First-principles data

formula & case & functional & remark & calculated E_g (counting any defect levels) [eV] \\
\hline
tetragonal (P42/nmc) ZrO2 with Yb on 6.25% of the cation sites and compensating vacancies on 1.56% of the O sites & stress-free, one quasi-random Zr30Yb2O63 cell & r²SCAN & not checked against measurements; 4f levels left out & 4.5 \\